Crystal & Space group & System & Method & Remark & Result \\
\hline
(110)-oriented ZnAgPtSc surface & No. 216 & 9.0 Å film & LDA & doubtful & density of states within about 0.2 eV of the Fermi level 0.486 states/eV per atom \\
(100)-oriented Ga5HfMg2 surface & No. 139 & 6.0 Å film & GGA-PBEsol & - & density of states within about 0.2 eV of the Fermi level 0.560 states/eV per atom \\
Nb2IrPd & - & (110) film, about 8 Å thick, with V for the outermost Nb & vdW-DF2 & - & density of states within about 0.2 eV of the Fermi level 0.996 states/eV per atom \\
Mg2PdAl & P63/mmc & (11-20) surface, 10.9 Å film & GGA-PBEsol & - & density of states within about 0.2 eV of the Fermi level 0.514 states/eV per atom \\
Sr6Sb3O2 & - & (101) film, about 15 Å thick (on the ordered crystal's own axes), with C for the outermost O & HSEsol & - & density of states within about 0.2 eV of the Fermi level 0.616 states/eV per atom \\
(110)-oriented Au2InSb surface & No. 123 & 11.2 Å film & rev-vdW-DF2 & - & density of states within about 0.2 eV of the Fermi level 0.406 states/eV per atom \\
(001)-oriented Zn3NiPt surface & No. 15 & 8.6 Å film & HSE12 & - & density of states within about 0.2 eV of the Fermi level 0.263 states/eV per atom \\
(11-20)-oriented Al3Cu3Ir2 surface & No. 156 & 10.4 Å film & HSE06 & - & density of states within about 0.2 eV of the Fermi level 0.323 states/eV per atom \\
(100)-oriented Y2La2Ge2O surface & No. 139 & 11.3 Å film & r²SCAN & - & density of states within about 0.2 eV of the Fermi level 0.884 states/eV per atom \\
CoNiCuAl3 & P4mm & - & PBEsol+SOC & - & density of states within about 0.2 eV of the Fermi level 0.329 states/eV per atom; largest spin moment on one atom 0.384 μB; largest orbital moment on one atom, in size 0.011 μB \\
BiRu2Sc & - & (110)-oriented film, about 9 Å thick, with Cu for the outermost Ru & HSE06 & - & density of states within about 0.2 eV of the Fermi level 0.239 states/eV per atom \\
(010)-oriented Al4Co2Ru3Ta surface & No. 38 & 8.4 Å film & HSE06 & - & density of states within about 0.2 eV of the Fermi level 0.328 states/eV per atom; spin polarisation near the Fermi level 18.54 %; largest spin moment on one atom 1.725 μB \\
LaTiO3 (lanthanum titanium trioxide) & No. 12 & (100) facet, 13.1 Å film & r²SCAN & - & density of states within about 0.2 eV of the Fermi level 0.219 states/eV per atom \\
(010)-oriented Nb2Ta surface & No. 65 & 6.9 Å film & r²SCAN & - & density of states within about 0.2 eV of the Fermi level 1.311 states/eV per atom \\
(100)-oriented IrHf2 surface & No. 139 & 6.5 Å film & GGA-PBEsol & - & density of states within about 0.2 eV of the Fermi level 1.034 states/eV per atom \\
LaPdNiGe2 & P4/nmm & (100) surface, 4.2 Å film & SOGGA & - & density of states within about 0.2 eV of the Fermi level 0.774 states/eV per atom \\